Simulation summary

[B2GP-PLYP-D3(BJ)//ωB97X-D3(BJ)] electron attachment to an isolated Sn(SH)₄ molecule with dissociation into neutral Sn(SH)₃ and the SH⁻ anion (remark: not checked against measurements): thermochemical threshold energy at 0 K = 0.66 eV
[PBEsol on r2SCAN+rVV10 geometries] slab model of the monoclinic ZrO₂ (1̄11) surface (P21/c, free-standing, 5 cation layers), with 1 × (O replaced by 2 Cl) on each face per 44 Å² cell (remark: not checked against measurements): surface energy (mean of both faces, relative to the crystal and free HCl and H2O at 0 K) = 0.39 J/m2, energy relative to the bulk monoclinic (P21/c) phase and free HCl and H2O at 0 K = 108.0 meV per cation, energy change from the bare film (per O replaced by 2 Cl, taking up HCl and giving off H2O, negative if favorable) = -1.917 eV, magnitude of the difference between its faces' vacuum levels = 0.00 eV